DFT results

Formula & Case & Functional & Remark & Mo-Br separation at the saddle point for the dissociating bond [angstrom] & Magnitude of the imaginary frequency at the transition state in the rigid-slab approximation [cm-1] & Q_ads^TS (Bader, net) [e] & ZPE(TS) − ZPE(reactant state) [eV] \\
\hline
MoBr4* dissociation into MoBr3* and Br* on Si-terminated Mo3Si(110) with 14.8 preadsorbed H atoms per nm² & cell cross-section 1.35 nm^2 & rev-vdW-DF2 & the layer rearranges into a higher form than its reference, and a lower one may exist & 3.01 & 66 & -1.10 & -0.01 \\